DFT results

According to DFT-HSE06, Li2GaRhTi2O8 (space group P212121) has a calculated band gap E<sub>g</sub> of 3.79 eV. According to DFT-HSE06, HoOCl (space group P4/nmm) (remark: 4f levels left out) has a calculated band gap E<sub>g</sub> of 6.49 eV. At the DFT-HSE06 level, LiGdAg3Ir3(SO4)8 (space group P-1) shows a calculated band gap E<sub>g</sub> of 3.61 eV. At the G0W0 with spin-orbit coupling level, NbO<sub>2</sub> (space group Pna2<sub>1</sub>) shows a calculated band gap E<sub>g</sub> of 1.09 eV. In the lab, NbO2 (I41/a) shows a band gap of 0.88 eV. At the DFT-HSE06 level, LiSrCaMg<sub>2</sub>AlN<sub>4</sub> (space group C2/m) shows a calculated band gap E<sub>g</sub> of 2.73 eV. According to DFT-r2SCAN, Hf3AlBiN2 (space group P2/m) has a calculated band gap E<sub>g</sub> of 0.00 eV. At the r2SCANh level, TlGa<sub>26</sub>As<sub>27</sub> (space group F-43m) shows a calculated band gap E<sub>g</sub> of 1.36 eV. At the HSE06+D3 level, anti-CdCl2-type Cs2O (space group R-3m) shows a calculated band gap E<sub>g</sub> of 2.08 eV. In the lab, Cs2O (R-3m) shows a band gap of 2.0 eV. According to DFT-HSE06, Hf3Zr3Mo4N6S8Br4F2 (space group P3) has a calculated band gap E<sub>g</sub> of 2.18 eV. According to DFT-r2SCAN, Fe<sub>4</sub>Ni<sub>5</sub>Al<sub>10</sub> (space group P4/m) has a calculated band gap E<sub>g</sub> of 0.00 eV. At the DFT-r2SCAN level, MgAlVO4 (space group P4122) shows a calculated band gap E<sub>g</sub> of 0.70 eV. According to r2SCAN+rVV10, Na2Pb(OH)6 (space group R-3) has a calculated band gap E<sub>g</sub> of 2.87 eV. At the DFT-r2SCAN level, Mn<sub>2</sub>Fe<sub>8</sub>Hg<sub>3</sub> (space group P-4m2) shows a calculated band gap E<sub>g</sub> of 0.00 eV. According to DFT-HSE06, ThB4O8 (space group C2/c) has a calculated band gap E<sub>g</sub> of 6.95 eV. According to DFT-HSE06, HgVO2(PO4) (space group P21/c) has a calculated band gap E<sub>g</sub> of 4.85 eV. According to DD-RSH-CAM with spin-orbit coupling, KNiIO<sub>6</sub> (space group P312) has a calculated band gap E<sub>g</sub> of 5.08 eV. According to DFT-r2SCAN, ordered Zr<sub>2</sub>BeGe<sub>3</sub>Te<sub>0.5</sub>S<sub>0.5</sub> (space group P4mm) has a calculated band gap E<sub>g</sub> of 0.00 eV. At the DFT-HSE06 level, AgSnF5 (space group C2/c) shows a calculated band gap E<sub>g</sub> of 3.27 eV. According to vdW-DF3-opt2, AlTi<sub>2</sub>S<sub>6</sub> (space group P-31m) has a calculated band gap E<sub>g</sub> of 0.00 eV. According to DD-RSH-CAM with spin-orbit coupling, LiGeSeS (space group P-1) has a calculated band gap E<sub>g</sub> of 2.93 eV. At the DFT-HSE06 level, ordered Rb<sub>0.5</sub>Na<sub>0.25</sub>Li<sub>0.25</sub>CaI<sub>3</sub> (space group C2/m) shows a calculated band gap E<sub>g</sub> of 4.91 eV. At the DFT-r2SCAN level, SrGeN<sub>2</sub> (space group I-42d) shows a calculated band gap E<sub>g</sub> of 3.23 eV. At the DFT-HSE06 level, Mg<sub>3</sub>Sc<sub>2</sub>GeS<sub>4</sub> (space group C2/m) shows a calculated band gap E<sub>g</sub> of 0.75 eV. At the DFT-HSE06 level, Cu<sub>2</sub>CdO<sub>4</sub> (space group I4<sub>1</sub>/a) shows a calculated band gap E<sub>g</sub> of 1.76 eV.